First-principles data

Q: What does RPBE//rev-vdW-DF2 give for the reaction SiH3Cl* → SiH2Cl* + H* on Si-terminated tetragonal WSi2(112) precovered with 6.4 Br per nm² (1.24 nm² cell) (remark: the surface itself rearranges; the layer has a lower arrangement that the search missed; the layer rearranges into a higher form than its reference, and a lower one may exist; the reactant is unbound in this method, so this means little)?
A: The activation barrier from the adsorbed reactant is 1.86 eV.